Computed values

Crystal & Space group & Method & Result \\
\hline
AuGeS & Pca2₁ & r2SCAN & nearest neighbours (Ge–S) 2.30 Å; nearest neighbours (Au–Ge) 2.54 Å \\
Ba6Rh2AsBr3 & C2/m & r²SCAN+rVV10 & nearest neighbours (Ba–Rh) 3.07 Å; nearest neighbours (Ba–As) 3.19 Å; nearest neighbours (Ba–Br) 3.41 Å \\
ZnPdF₄ & C2/c & r2SCAN & nearest neighbours (Zn–F) 2.00 Å; nearest neighbours (Pd–F) 2.17 Å \\
La₆Ge₃TeS₂ & C2/m & r²SCAN+rVV10 & nearest neighbours (La–Ge) 3.00 Å; nearest neighbours (La–S) 3.06 Å; nearest neighbours (La–Te) 3.20 Å \\
NbOBr₂Cl & C2 & r²SCAN+rVV10 & nearest neighbours (Nb–O) 1.78 Å; nearest neighbours (Nb–Cl) 2.29 Å; nearest neighbours (Nb–Br) 2.44 Å \\
K₂CaCd₂S₄ & C2/m & r²SCAN+rVV10 & nearest neighbours (Cd–S) 2.45 Å; nearest neighbours (Ca–S) 2.82 Å; nearest neighbours (K–S) 3.27 Å \\
Ag3CuSe3 & C2/m & r2SCAN & nearest neighbours (Cu–Se) 2.42 Å; nearest neighbours (Ag–Se) 2.57 Å \\
C₁₂H₁₆Br₂O₂ & P1̄ & r²SCAN+rVV10 & nearest neighbours (H–O) 0.97 Å; nearest neighbours (C–H) 1.08 Å; nearest neighbours (C–O) 1.35 Å; nearest neighbours (C–C) 1.38 Å; nearest neighbours (C–Br) 1.89 Å \\